Q: What does B2GP-PLYP-D3(BJ)//ωB97X-D3(BJ) give for the gas-phase dissociative ionization e⁻ + InBr3(NHMe2) → InBr3 + HNMe2⁺ + 2 e⁻ (remark: not checked against measurements)?
A: The Eth (thermochemical, 0 K) is 9.66 eV.

Q: What does B2GP-PLYP-D3(BJ)//ωB97X-D3(BJ) give for the gas-phase dissociative electron attachment e⁻ + Sn(SiMe3)Cl3 → SnCl3⁻ + SiMe3 (remark: not checked against measurements)?
A: The Eth (thermochemical, 0 K) is -0.94 eV.

Q: What does PBE0-D3(BJ)//ωB97X-D3(BJ) give for the gas-phase dissociative ionization e⁻ + BMe(PH3) → BMe + PH3⁺ + 2 e⁻ (remark: not checked against measurements; a ground state's spin is unsure)?
A: The Eth (thermochemical, 0 K) is 10.39 eV.

Task: estimate the CCSD(T)//ωB97X-D3(BJ) result for the gas-phase dissociative electron attachment e⁻ + Al(OEt) → Al + OEt⁻ (remark: not checked against measurements).
Answer: Eth (thermochemical, 0 K) 3.42 eV

Task: estimate the B2GP-PLYP-D3(BJ)//ωB97X-D3(BJ) result for the gas-phase dissociative electron attachment e⁻ + InCpMe2 → InMe2⁻ + Cp (remark: not checked against measurements).
Answer: Eth (thermochemical, 0 K) 1.46 eV

Q: What does B2GP-PLYP-D3(BJ)//ωB97X-D3(BJ) give for the gas-phase ion-pair formation e⁻ + SiBr(OMe)2 → SiBr(OMe)⁻ + OCH3⁺ (rearranged) + e⁻ (remark: not checked against measurements)?
A: The Eth (thermochemical, 0 K) is 9.54 eV.

Task: estimate the PBE0-D3(BJ)//ωB97X-D3(BJ) result for dissociative ionization of gas-phase SbOCl2 by electron impact to give SbCl2⁺ + O + 2e⁻ (remark: not checked against measurements).
Answer: Eth (thermochemical, 0 K) 11.26 eV

Q: What does r²SCAN-D4//ωB97X-D3(BJ) give for the dissociative attachment process e + PtOF2 → O⁻ + PtF2 in the gas phase (remark: not checked against measurements)?
A: The Eth (thermochemical, 0 K) is 1.39 eV.

Task: estimate the CCSD(T)//ωB97X-D3(BJ) result for the gas-phase dissociative electron attachment e⁻ + ZrCpCl2 → ZrCpCl⁻ + Cl (remark: not checked against measurements; a ground state's spin is unsure).
Answer: Eth (thermochemical, 0 K) 4.36 eV

Q: What does B2GP-PLYP-D3(BJ)//ωB97X-D3(BJ) give for the gas-phase dissociative electron attachment e⁻ + SnMe3Et → SnMe3⁻ + C2H5 (remark: not checked against measurements)?
A: The Eth (thermochemical, 0 K) is 1.20 eV.

Q: What does ωB97M-V//ωB97X-D3(BJ) give for electron attachment to an isolated PH(CF3) molecule with dissociation into neutral PH and the CF3⁻ anion (remark: not checked against measurements)?
A: The Eth (thermochemical, 0 K) is 1.11 eV.

Q: What does CCSD(T)//ωB97X-D3(BJ) give for the gas-phase dissociative electron attachment e⁻ + GeH2(OMe) → GeH(OMe)⁻ + H (remark: not checked against measurements)?
A: The Eth (thermochemical, 0 K) is 1.15 eV.

Q: What does r²SCAN-D4//ωB97X-D3(BJ) give for the dissociative (e,2e) reaction of gas-phase PtO(OH)2 leading to neutral Pt(OH)2 and the O⁺ ion (remark: not checked against measurements; a ground state's spin is unsure)?
A: The Eth (thermochemical, 0 K) is 17.17 eV.

Q: What does ωB97M-V//ωB97X-D3(BJ) give for the gas-phase dissociative ionization e⁻ + phenol → C6H5O (SMILES Oc1[c]cccc1) + H⁺ + 2 e⁻?
A: The Eth (thermochemical, 0 K) is 18.28 eV.

Q: What does PBE0-D3(BJ)//ωB97X-D3(BJ) give for the gas-phase ion-pair formation e⁻ + MeOCH2CH2OMe → CH3OCHCH2OCH3⁺ + H⁻ + e⁻ (parent molecule: 1,2-dimethoxyethane) (remark: not checked against measurements)?
A: The Eth (thermochemical, 0 K) is 9.63 eV.

Task: estimate the r²SCAN-D4//ωB97X-D3(BJ) result for the gas-phase dissociative electron attachment e⁻ + InCl2(OMe) → InCl2 + OCH3⁻ (remark: not checked against measurements).
Answer: Eth (thermochemical, 0 K) 1.24 eV

Task: estimate the PBE0-D3(BJ)//ωB97X-D3(BJ) result for the gas-phase dissociative electron attachment e⁻ + SiHMeCl2 → SiMeCl2⁻ + H (remark: not checked against measurements).
Answer: Eth (thermochemical, 0 K) 1.66 eV

Q: What does r²SCAN-D4//ωB97X-D3(BJ) give for the gas-phase dissociative ionization e⁻ + Nb(NMe2)2 → Nb(NMe2) + NMe2⁺ + 2 e⁻ (remark: not checked against measurements; a ground state's spin is unsure; the ion is taken intact, though it has a lower isomer)?
A: The Eth (thermochemical, 0 K) is 11.98 eV.

Task: estimate the PBE0-D3(BJ)//ωB97X-D3(BJ) result for the gas-phase dissociative electron attachment e⁻ + tBuCHO → tBu⁻ + HCO (parent molecule: 2,2-dimethylpropanal) (remark: not checked against measurements).
Answer: Eth (thermochemical, 0 K) 3.50 eV

Q: What does ωB97M-V//ωB97X-D3(BJ) give for the gas-phase dissociative ionization e⁻ + ZrF2(NH2) → ZrF2 + NH2⁺ + 2 e⁻ (remark: not checked against measurements; a ground state's spin is unsure)?
A: The Eth (thermochemical, 0 K) is 15.73 eV.

Task: estimate the ωB97M-V//ωB97X-D3(BJ) result for the gas-phase dissociative electron attachment e⁻ + PdMe2 → PdMe + CH3⁻ (remark: not checked against measurements).
Answer: Eth (thermochemical, 0 K) 1.96 eV

Task: estimate the ωB97M-V//ωB97X-D3(BJ) result for the gas-phase dissociative electron attachment e⁻ + SiH2(NHtBu) → SiH2 + NHtBu⁻ (remark: not checked against measurements).
Answer: Eth (thermochemical, 0 K) 2.38 eV

Task: estimate the PBE0-D3(BJ)//ωB97X-D3(BJ) result for dissociative electron attachment to gas-phase InH(NH3) giving In(NH3)⁻ (a weakly bound complex of fragments) + H (remark: not checked against measurements).
Answer: Eth (thermochemical, 0 K) 2.22 eV

Q: What does CCSD(T)//ωB97X-D3(BJ) give for the gas-phase DEA pathway of TiF(OH) with TiF⁻ as the ionic fragment and OH as the neutral fragment (remark: not checked against measurements)?
A: The Eth (thermochemical, 0 K) is 4.36 eV.

Q: What does r²SCAN-D4//ωB97X-D3(BJ) give for the gas-phase dissociative electron attachment e⁻ + MoPhF5 → MoPhF4⁻ + F (remark: not checked against measurements)?
A: The Eth (thermochemical, 0 K) is 0.85 eV.

Task: estimate the ωB97M-V//ωB97X-D3(BJ) result for the gas-phase dissociative ionization e⁻ + VO(OMe)3 → V(OMe)3⁺ + O + 2 e⁻ (remark: not checked against measurements).
Answer: Eth (thermochemical, 0 K) 12.55 eV

Q: What does PBE0-D3(BJ)//ωB97X-D3(BJ) give for the dipolar dissociation (DD) channel e⁻ + SiF2(SH) → F⁻ + [SiF(SH)]⁺ + e⁻ (gas phase) (remark: not checked against measurements)?
A: The Eth (thermochemical, 0 K) is 10.66 eV.

Q: What does ωB97M-V//ωB97X-D3(BJ) give for the gas-phase dissociative electron attachment e⁻ + NMe2Pr → (CH3)2NCH2CH2 + CH3⁻ (parent molecule: N,N-dimethylpropylamine) (remark: not checked against measurements)?
A: The Eth (thermochemical, 0 K) is 3.73 eV.

Task: estimate the r²SCAN-D4//ωB97X-D3(BJ) result for the gas-phase dissociative electron attachment e⁻ + AlH2(OtBu) → AlH2⁻ + OtBu (remark: not checked against measurements).
Answer: Eth (thermochemical, 0 K) 3.80 eV

Task: estimate the ωB97M-V//ωB97X-D3(BJ) result for the gas-phase dissociative ionization e⁻ + ZnCl(Me-amd) → Zn(Me-amd) + Cl⁺ + 2 e⁻ (Me-amd: N,N'-dimethylacetamidinato) (remark: not checked against measurements).
Answer: Eth (thermochemical, 0 K) 17.68 eV

Task: estimate the CCSD(T)//ωB97X-D3(BJ) result for the gas-phase ion-pair formation e⁻ + nBuSH → CH3CH2CH2CHSH⁺ + H⁻ + e⁻ (parent molecule: 1-butanethiol) (remark: not checked against measurements).
Answer: Eth (thermochemical, 0 K) 9.98 eV

Q: What does B2GP-PLYP-D3(BJ)//ωB97X-D3(BJ) give for the gas-phase ion-pair formation e⁻ + BF(NH3) → B(NH3)⁺ + F⁻ + e⁻ (remark: not checked against measurements)?
A: The Eth (thermochemical, 0 K) is 9.80 eV.